First-principles data

According to PET-OMat-S (machine-learned potential), SnGeSbGaTe$_{5}$ (space group P3m1) (remark: doubtful: it includes the strain energy of another functional's geometry) has an E$_{form}$ of -0.16 eV atom⁻¹. In experiments on SrCl2 (Fm-3m), the formation enthalpy is -828 kJ/mol (standard enthalpy, from Born-Haber cycle data). At the DFT-PBE level, fluorite-type SrCl2 (space group Fm-3m) shows an E$_{form}$ of -2.69 eV atom⁻¹.